Calculated properties

We ran BEEF-vdW on rev-vdW-DF2 geometries on an ordered monolayer of the thiol C11H25NS (R-SH → RS* + ½ H2, R = 11-aminoundecyl) on bare Ir(111) substrate (remark: not checked against measurements; a thicker slab probably binds a little more strongly; a small difference, which magnifies errors) and found that its ΔE_rxn per additional molecule for a coverage change from 3.93 to 4.49 nm⁻² (exothermic if negative) is -2.0 eV and its ΔE_rxn per additional molecule for a coverage change from 4.49 to 5.24 nm⁻² (exothermic if negative) is -2.3 eV.
We ran CCSD(T)//ωB97X-D3(BJ) on the gas-phase reaction SiCl2(OCH3)2 + CH3OH → SiCl(OCH3)3 + HCl (remark: the same calculation in ωB97M-V missed its lab check on activation energies; part of the path wasn't followed, so the barrier may be higher) and found that its Δ‡H at 298 K (singlet PES, referenced to separated reactants) is 60.0 kJ mol⁻¹.
We ran PBEsol molecular dynamics on one impact of a neutral 50 eV Ar atom on Cl/Cu(111) with 9.1 Cl per nm² added to the bare surface (incident along the normal, aimed at a point 0.1 Å from the highest Cu atom, on a line that passes 1.83 Å from Cl 1.6 Å above the top and 1.97 Å from Cl 1.6 Å above the top, slab at 0 K) (remark: not checked against measurements; one trajectory, not a mean) and found that its Ar projectile depth at deepest penetration (from the topmost host atom, positive downward) is -1.10 angstrom and its peak recoil energy among slab atoms is 31.70 eV.
When graphene (free-standing) with a divacancy whose 4 rim atoms are O instead of C, plus one Br atom is calculated with r2SCAN+rVV10 (remark: r2SCAN+rVV10 missed the one such barrier measured; bonds of the sheet break open), the energy of the penetration transition state with respect to the isolated atom is 1.94 eV, the relative energy at the transition state for passing through the sheet (reference ½ Br2) is 3.09 eV and the saddle-point energy for passage through the sheet, relative to the pristine-sheet adatom is 2.68 eV.
We ran LAK on r2SCAN geometries on cubic SrTiO3 (Pm-3m) doped with F on 4.17% of the O sites (2.1×10²¹ cm⁻³) (periodic array of neutral dopants, at the undoped r2SCAN lattice, no spin-orbit coupling) (remark: not checked against measurements; forms that distort the whole host were lower) and found that its impurity potential seen by electrons 0.09 eV from EC at a crystal momentum transfer of 0.80 Å⁻¹ (rms matrix element × V_cell) is 13 eV Å³.
When the (F(O) + Ca(Al)) complex in α-Al2O3 (charge +2, spin 1, about C1 symmetry, nucleus: Al with 6 O at 1.80 to 2.15 Å, 2.15 Å from the atom with the most spin) is calculated with r2SCAN on HSE06 geometries (remark: the isotropic part lacks core polarization), the isotropic hyperfine parameter a for ²⁷Al is -9.36 MHz and the axial part b of the aluminum-27 hyperfine interaction (A∥ = A_iso + 2b) is 0.17 MHz.
We ran HISS + one-dimensional multiphonon theory with HSE06 coupling on the (V(Al) + Ga(Al)) complex in AlN (net spin 3 μB at charge 0 and 2 μB at charge -1) (remark: from an extrapolated curve; other routes probably dominate; such values missed their lab check badly, and real capture can be far faster) and found that its direct nonradiative multiphonon hole capture cross section at T = 300 K, initial charge state -1 is 1.9e-20 cm².
We ran r2SCAN on Si on N's site next to Ti on Si's site in β-Si3N4 (P63/m) (charge +2, Cs symmetry, atom: the defect's Si, with 4 N as neighbours) (remark: the ground state's spin is unsure) and found that its highest single-atom vibrational wavenumber with all other atoms frozen is 711 1/cm, its single-atom vibrational frequency along the axis of intermediate stiffness with all other atoms frozen is 584 1/cm and its Einstein wavenumber along the softest principal axis (all other atoms fixed) is 369 1/cm.
When the reaction O-InMe2* + H2O2 → O-InMe(OMe)* + H2O (oxidant's insertion; following O-H* + InMe3 → O-InMe2* + CH4; the grafted In is bonded to one O and one OH of the surface) on α-cristobalite SiO2(101) slab with 4.9 single Si–OH groups per square nanometer of surface (1.63 nm² cell) is calculated with HSE06-D3(BJ)//r2SCAN+rVV10 with a CCSD(T) cluster correction (remark: not checked against measurements), the E_ads before reaction (negative = bound) is -0.84 eV.
We ran RPBE on r2SCAN geometries on the Pt(V) defect in VN (#187) (rich limits set by the pure elements or spontaneous vacancies, ignoring other compounds) (remark: not checked against measurements) and found that its Pt impurity formation energy in the V-rich limit, referenced to bulk Pt is 5.84 eV and its Pt impurity formation energy in the N-rich limit, referenced to bulk Pt is 3.89 eV.
We ran r2SCAN on an O atom (bonded to 2 Ga and 1 Zn; 3.62 Å from the defect) at interstitial H (charge +1; as a hydroxyl; nearest metals Ga at 2.3 Å, Zn at 2.5 Å, Zn at 2.5 Å, Ga at 2.9 Å and Ga at 3.1 Å) in amorphous Ga-Zn oxide (Ga:Zn = 2:1) (remark: not checked against measurements; a learned potential made the glass; without the cell's charged background, about 0.2 eV higher per unit of positive charge; with the core hole its sign may differ) and found that its initial-state O 1s core-level binding energy shift relative to the O average in the defect-free film is -0.18 eV and its initial-state O 1s core-level shift (CLS) from the same atom's binding energy in the pristine structure is 0.27 eV.
We ran ωB97M-V//r2SCAN+rVV10 on SiHMe3 adsorbed on hydroxylated β-Ga2O3(010), with 5.8 terminal OH and 5.8 bridging OH per nm² (coverage 0.73 per nm², intact) (remark: not checked against measurements) and found that its adsorbate binding energy Eb (more negative = stronger binding) is -0.63 eV.
We ran r2SCAN molecular dynamics on one impact of a neutral 25 eV Ar atom on ZrO2(-111) (monoclinic, clean surface) (incident along the normal, aimed at a point 0.1 Å from the highest Zr atom, on a line that passes 1.71 Å from O at the top and 0.10 Å from Zr 0.9 Å below the top, slab at 0 K) (remark: one trajectory, not a mean) and found that its total kinetic energy of the atoms remaining at the end of the 274 fs trajectory is 6.48 eV, its net potential energy gained by the end of the 274 fs simulation is 9.15 eV and its E_diss (damping into the surrounding solid, end of the 274 fs run) is 3.93 eV.
When a single Sn adatom at a B step (with a triangular microfacet) of Hf(0001) is calculated with transition-state theory on r2SCAN+rVV10 with PBEsol's prefactor (remark: this method missed its lab check on barriers; the slab's magnetism may be an artefact), the on-terrace surface-diffusion hopping rate per path at 25 °C is 5.5e+08 s⁻¹, the on-terrace surface-diffusion hopping rate per path at 100 °C is 2.8e+09 s⁻¹, the on-terrace surface-diffusion hopping rate per path at 250 °C is 1.8e+10 s⁻¹ and the on-terrace surface-diffusion hopping rate per path at 400 °C is 5.1e+10 s⁻¹.
We ran r2SCAN on Sn on Ti's site in amorphous Ti47N33O20 (mean over sites) (remark: not checked against measurements; a learned potential made the glass; some hops don't start from their lowest state; sites were chosen for an easy hop of the host's atom) and found that its vacancy-mediated migration barrier into an adjacent Ti vacancy is 0.56 eV.
When an ordered monolayer of the alkyne C20H38 (R-C≡CH → RCC* + ½ H2, R = octadecyl) on bare Al(111) substrate (3.63 molecules per nm², 1 per cell) is calculated with r2SCAN+rVV10 on rev-vdW-DF2 geometries (remark: not checked against measurements), the Φ_bare is 4.17 eV.
We ran r2SCAN on a Zn atom (bonded to 4 O; 2.82 Å from the defect) at interstitial H (charge -1; as H on metal; nearest metals Zn at 1.7 Å, Zn at 1.7 Å, Zn at 2.8 Å, Zn at 3.1 Å and Ga at 3.2 Å) in a-Ga-Zn-O (cation ratio Ga:Zn = 1:1) (remark: not checked against measurements; a learned potential made the glass; usually not the lowest form at this charge; without the cell's charged background, about 0.2 eV higher per unit of positive charge; with the core hole its sign may differ) and found that its initial-state Zn 1s core-level binding energy shift relative to the Zn average in the defect-free film is -0.07 eV and its initial-state Zn 1s core-level shift (CLS) from the same atom's binding energy in the pristine structure is -0.10 eV.
When the nucleophilic cleavage by F⁻ of the Si–N bond in the Si(NH2)3-NH2 cluster model of Si3N4 in aqueous media (no further explicit waters, etchant at 1 mol/L, associative path) is calculated with LC-ωPBE-D3(BJ)/SMD//B3LYP-D4 (remark: this method missed its lab check; with so few waters the separated reactants lie too high, so the etchant seems too reactive), the ΔG(separated reactants → reactant complex) at 25 °C is 10.8 kJ mol⁻¹, the G(TS1) − G(separated reactants) for Si–F formation at 25 °C is 41.8 kJ mol⁻¹, the ΔGIM relative to the sum of the isolated reactants (adduct intermediate, T = 25 °C) is 20.7 kJ mol⁻¹, the ΔG of TS2 vs. separated reactants (Si–N cleavage, 25 °C) is 126.3 kJ mol⁻¹ and the relative free energy of the product complex (PC) at 25 °C, with the sum of the isolated reactants set to zero is 64.8 kJ mol⁻¹.
When an In atom (bonded to 5 O; 2.51 Å from the defect) at interstitial H (charge +1; as a hydroxyl; nearest metals In at 2.3 Å, In at 2.5 Å, In at 2.6 Å, Zn at 2.7 Å and In at 2.8 Å) in a-InGaZnO (In:Ga:Zn = 3:2:1) is calculated with r2SCAN (remark: not checked against measurements; a learned potential made the glass; without the cell's charged background, about 0.2 eV higher per unit of positive charge; with the core hole its sign may differ), the initial-state In 1s core-level binding energy shift relative to the In average in the defect-free film is 0.26 eV and the initial-state In 1s core-level shift (CLS) from the same atom's binding energy in the pristine structure is 0.29 eV.
We ran a mean-field microkinetic model on r2SCAN+rVV10//rev-vdW-DF2 (worse than guessing on published processes) on Ni(111) substrate under thermal ALD of Ni (Ni(dmap)2 dose, then HI, then H2) (doses: 10 Pa for 2 s then 100 Pa for 10 s then 100 Pa for 10 s, with 5 s purges, dmap: 1-dimethylamino-2-propoxide) (remark: this model missed its lab check; the model has no sink for the precursor's carbon, so any that stays limits growth; no sign that the precursor is stable; near this end, etching may be this functional's error) and found that its atomic layer deposition window, upper temperature (scanned 50–400 °C) is 375 °C.
We ran HSE06 on r2SCAN geometries on an O atom (bonded to 1 In and 2 Ga; 3.15 Å from the defect) at interstitial H (charge -1; as a hydroxyl; nearest metals Ga at 2.4 Å, In at 2.7 Å, Ga at 2.8 Å, Ga at 3.1 Å and Ga at 3.2 Å) in a-In-Ga-O (cation ratio In:Ga = 1:2) (remark: such values missed their lab check; a learned potential made the glass; metals trap two of the electrons, and in HSE06 such forms are almost never as stable as charge +1; includes a lasting rearrangement of the glass) and found that its ¹⁷O C_Q is 5.01 MHz.
When I2* → 2 I* on nickel/silicon-terminated NiSi(111) precovered with 13.0 oxygen atoms per square nanometre (1.16 nm² cell) is calculated with r2SCAN+rVV10//rev-vdW-DF2 (remark: the same calculation in rev-vdW-DF2 missed its lab check on clean surfaces' barriers; the surface itself rearranges; the layer rearranges into a lower form than its reference; an adsorbed state may be short-lived; the layer has a lower arrangement that the search missed; counts from the reactant's rearranged layer; the top may be too high, as its layer is in a higher form than the reactant's; may include a further rebuilding of the surface; only an estimate, as no saddle converged; the top lies below the separated reactants or products), the forward barrier Ea,fwd, referenced to the adsorbed reactant is -0.18 eV.
We ran rev-vdW-DF2 on NiCp(NO) adsorbed on Al/Ni-terminated NiAl(110) precovered with 4.3 C2H5 per nm² (0.94 nm² cell) (remark: the layer rearranges into a higher form than its reference, and a lower one may exist) and found that its longest C-C bond length in the adsorbate is 1.43 angstrom, its length of the Ni–N bond in the adsorbed state is 1.85 angstrom and its length of the N–O bond in the adsorbed state is 1.43 angstrom.
When the reaction Co(Cp)* + H* → Co* + CpH* on Co/Si-terminated CoSi2(110) is calculated with rev-vdW-DF2 (remark: this method puts whole depositions too far uphill), the energy change of the surface reaction, each species adsorbed on its own is -0.64 eV.
We ran CCSD(T)//ωB97X-D3(BJ) on the gas-phase ion-pair formation e⁻ + PMe2(NEt2) → PMe(NEt2)⁺ + CH3⁻ + e⁻ (remark: not checked against measurements) and found that its 0 K thermochemical threshold energy is 8.87 eV.
We ran optB88-vdW//rev-vdW-DF2 on the reaction ScCl3(g) + 7 SiHCl3(g) → ScSi(s) + 6 SiCl4(g) + 7/2 H2(g) (remark: this method missed its lab check, putting depositions too far uphill) and found that its reaction energy (electronic) is 0.63 eV, its ΔG_rxn (200 °C, each gas at 1 bar) is 0.55 eV, its ΔG_rxn (300 °C, each gas at 1 bar) is 0.55 eV and its ΔG_rxn (400 °C, each gas at 1 bar) is 0.55 eV.
We ran r2SCAN on a Zn atom (bonded to 4 O; 3.14 Å from the defect) at an O vacancy (charge +2; the missing O was bonded to 1 Ga and 2 Zn; nearest metals Zn at 2.4 Å, Zn at 2.5 Å, Ga at 3.0 Å, Zn at 3.1 Å and Ga at 3.3 Å) in amorphous In-Ga-Zn oxide (In:Ga:Zn = 1:1:2) (remark: such values missed their lab check; a learned potential made the glass) and found that its zinc-67 quadrupolar coupling C_Q is 20.7 MHz and its ηQ is 0.73.
We ran TASK on oxygen vacancy with incorporated sulfur near the interface between amorphous HfO2 and the amorphous SiO2 beneath it (1.2 Å into the amorphous HfO2 from interface 1) (remark: one site in one model; a metastable level in HSE06; the passivant doesn't stay bonded at the defect; the defect moves or rebonds away from this site; includes a wider rearrangement of the stack; an unsure charge correction; the same calculation in HSE06 missed its lab check) and found that its defect level (+6/+5) above EV of a-HfO2 is 1.85 eV.
When the C(O) defect in MgO (net spin 3 μB at charge +1 and 2 μB at charge 0) is calculated with DD-r2SCAN, the generalized coordinate change ΔQ, charge states +1/0 is 1.44 amu^½ Å and the largest single-atom relaxation between charge states +1 and 0 is 0.09 angstrom.
When the recoil ejection of O from the surface of Ru(0001), with a quarter layer of O in hcp hollows (2×2) (kick 50° from the outward normal at a random open azimuth to the O atom, which has 3 O-Ru bonds to the surface and is outermost, 1.01 nm² cell at 0 K) is calculated with r2SCAN (remark: this method missed its lab check on differences between elements' cohesive energies), the vertical dissociation energy for removing a neutral oxygen atom at fixed geometry is 5.98 eV.
We ran r2SCAN on an In atom (bonded to 5 O; 3.22 Å from the defect) at interstitial H (charge +1; as a hydroxyl; nearest metals Ga at 2.4 Å, In at 2.6 Å, Ga at 2.7 Å, In at 2.7 Å and Ga at 2.8 Å) in a-In-Ga-O (cation ratio In:Ga = 2:1) (remark: not checked against measurements; a learned potential made the glass; without the cell's charged background, about 0.2 eV higher per unit of positive charge; with the core hole its sign may differ) and found that its initial-state In 1s core-level binding energy shift relative to the In average in the defect-free film is 0.29 eV and its initial-state In 1s core-level shift (CLS) from the same atom's binding energy in the pristine structure is 0.06 eV.
When the reaction H(surface) + 1/2 Br2(g) → Br(surface) + 1/2 H2(g) on Br-substituted H/4H-SiC(0001) (one H atop each outermost Si, 1.0 H per nm² replaced) (0.98 nm² cell) is calculated with r2SCAN+rVV10 (remark: this method missed its lab check on metals; on the hexagonally stacked one of this polytype's two terraces), the mean energy of reaction for building up this coverage from zero is -1.48 eV.